DFT results

Q: What does scalar-relativistic MP2 give for the aluminum–cesium neutral-atom pair in isolation (vs. E$_{cm}$, classical scattering on the repulsive part of V(r), lowest state found) (remark: not checked against measurements)?
A: The momentum-transfer cross section (at 100 eV) is 4.60 Å² and the momentum-transfer cross section (at 300 eV) is 2.54 Å².

Q: What does scalar-relativistic PBE0 give for an isolated pair of neutral Se and Cs atoms (lowest electronic state found, classical scattering by the repulsive part of the potential, by centre-of-mass energy) (remark: not checked against measurements)?
A: The momentum-transfer cross section (at 100 eV) is 5.45 Å², the momentum-transfer cross section (at 300 eV) is 3.32 Å², the momentum-transfer cross section (at 1000 eV) is 1.80 Å² and the momentum-transfer cross section (at 3000 eV) is 0.937 Å².

Task: estimate the scalar-relativistic ωB97M-V result for the krypton–rhenium neutral-atom pair in isolation (vs. E$_{cm}$, classical scattering on the repulsive part of V(r), lowest state found) (remark: not checked against measurements).
Answer: momentum-transfer cross section (at 100 eV) 5.08 Å², momentum-transfer cross section (at 300 eV) 3.24 Å², momentum-transfer cross section (at 1000 eV) 1.82 Å² and momentum-transfer cross section (at 3000 eV) 1.00 Å²

Task: estimate the scalar-relativistic ωB97M-V result for the chlorine–gold neutral-atom pair in isolation (vs. E$_{cm}$, classical scattering on the repulsive part of V(r), lowest state found) (remark: not checked against measurements).
Answer: momentum-transfer cross section (at 100 eV) 4.17 Å², momentum-transfer cross section (at 300 eV) 2.64 Å², momentum-transfer cross section (at 1000 eV) 1.46 Å² and momentum-transfer cross section (at 3000 eV) 0.748 Å²

Q: What does scalar-relativistic LDA give for the bromine–palladium neutral-atom pair in isolation (vs. E$_{cm}$, classical scattering on the repulsive part of V(r), lowest state found) (remark: not checked against measurements)?
A: The momentum-transfer cross section (at 100 eV) is 4.47 Å², the momentum-transfer cross section (at 300 eV) is 2.94 Å², the momentum-transfer cross section (at 1000 eV) is 1.64 Å² and the momentum-transfer cross section (at 3000 eV) is 0.860 Å².

Q: What does scalar-relativistic CCSD(T) give for the nitrogen–krypton neutral-atom pair in isolation (vs. E$_{cm}$, classical scattering on the repulsive part of V(r), lowest state found) (remark: not checked against measurements)?
A: The momentum-transfer cross section (at 100 eV) is 2.60 Å² and the momentum-transfer cross section (at 300 eV) is 1.51 Å².

Task: estimate the scalar-relativistic MP2 result for an isolated pair of neutral N atoms (lowest electronic state found, classical scattering by the repulsive part of the potential, by centre-of-mass energy) (remark: not checked against measurements).
Answer: momentum-transfer cross section (at 100 eV) 1.11 Å² and momentum-transfer cross section (at 300 eV) 0.630 Å²

Task: estimate the scalar-relativistic Hartree-Fock result for a system of two uncharged Cd atoms in free space (vs. E$_{cm}$, classical scattering on the repulsive part of V(r), lowest state found) (remark: not checked against measurements).
Answer: momentum-transfer cross section (at 100 eV) 5.50 Å², momentum-transfer cross section (at 300 eV) 3.53 Å², momentum-transfer cross section (at 1000 eV) 1.95 Å² and momentum-transfer cross section (at 3000 eV) 1.07 Å²

Q: What does scalar-relativistic ωB97M-V give for the lithium–cesium neutral-atom pair in isolation (vs. E$_{cm}$, classical scattering on the repulsive part of V(r), lowest state found) (remark: not checked against measurements)?
A: The momentum-transfer cross section (at 100 eV) is 2.57 Å², the momentum-transfer cross section (at 300 eV) is 1.29 Å², the momentum-transfer cross section (at 1000 eV) is 0.529 Å² and the momentum-transfer cross section (at 3000 eV) is 0.208 Å².

Task: estimate the scalar-relativistic MP2 result for the manganese–cesium neutral-atom pair in isolation (vs. E$_{cm}$, classical scattering on the repulsive part of V(r), lowest state found) (remark: not checked against measurements; less sure, as one determinant describes the pair poorly; far from CCSD(T), as second order isn't enough).
Answer: momentum-transfer cross section (at 100 eV) 4.48 Å², momentum-transfer cross section (at 300 eV) 2.80 Å², momentum-transfer cross section (at 1000 eV) 1.51 Å² and momentum-transfer cross section (at 3000 eV) 0.793 Å²

Q: What does scalar-relativistic Hartree-Fock give for the oxygen–tungsten neutral-atom pair in isolation (vs. E$_{cm}$, classical scattering on the repulsive part of V(r), lowest state found) (remark: not checked against measurements)?
A: The momentum-transfer cross section (at 100 eV) is 2.76 Å², the momentum-transfer cross section (at 300 eV) is 1.74 Å², the momentum-transfer cross section (at 1000 eV) is 0.917 Å² and the momentum-transfer cross section (at 3000 eV) is 0.446 Å².

Q: What does scalar-relativistic ωB97M-V give for the iron–palladium neutral-atom pair in isolation (vs. E$_{cm}$, classical scattering on the repulsive part of V(r), lowest state found) (remark: not checked against measurements)?
A: The momentum-transfer cross section (at 100 eV) is 3.88 Å², the momentum-transfer cross section (at 300 eV) is 2.44 Å², the momentum-transfer cross section (at 1000 eV) is 1.38 Å² and the momentum-transfer cross section (at 3000 eV) is 0.746 Å².

Q: What does scalar-relativistic PBE0 give for the potassium–lead neutral-atom pair in isolation (vs. E$_{cm}$, classical scattering on the repulsive part of V(r), lowest state found) (remark: not checked against measurements)?
A: The momentum-transfer cross section (at 100 eV) is 5.02 Å², the momentum-transfer cross section (at 300 eV) is 3.00 Å², the momentum-transfer cross section (at 1000 eV) is 1.60 Å² and the momentum-transfer cross section (at 3000 eV) is 0.822 Å².

Task: estimate the scalar-relativistic LDA result for the xenon–bismuth neutral-atom pair in isolation (vs. E$_{cm}$, classical scattering on the repulsive part of V(r), lowest state found) (remark: not checked against measurements).
Answer: momentum-transfer cross section (at 100 eV) 6.57 Å², momentum-transfer cross section (at 300 eV) 4.17 Å², momentum-transfer cross section (at 1000 eV) 2.40 Å² and momentum-transfer cross section (at 3000 eV) 1.33 Å²

Q: What does scalar-relativistic LDA give for the manganese–nickel neutral-atom pair in isolation (vs. E$_{cm}$, classical scattering on the repulsive part of V(r), lowest state found) (remark: not checked against measurements)?
A: The momentum-transfer cross section (at 100 eV) is 3.01 Å², the momentum-transfer cross section (at 300 eV) is 1.90 Å², the momentum-transfer cross section (at 1000 eV) is 1.03 Å² and the momentum-transfer cross section (at 3000 eV) is 0.549 Å².

Q: What does scalar-relativistic r2SCAN give for the magnesium–antimony neutral-atom pair in isolation (vs. E$_{cm}$, classical scattering on the repulsive part of V(r), lowest state found) (remark: not checked against measurements)?
A: The momentum-transfer cross section (at 100 eV) is 3.80 Å², the momentum-transfer cross section (at 300 eV) is 2.28 Å² and the momentum-transfer cross section (at 1000 eV) is 1.14 Å².